Simulation summary

- unterminated α-Al2O3(0001), recoil ejection of Al from the surface, kick 25° from the outward normal at a random open azimuth to the Al atom, which has 3 Al-O bonds to the surface and is outermost, 1.37 nm² cell at 0 K: r2SCAN molecular dynamics (remark: not checked against measurements; it probably comes clear as an ion, and the cost of making it neutral is counted) residual outward Ek of escaped Al (est., E_recoil = 18.42 eV) 0.30 eV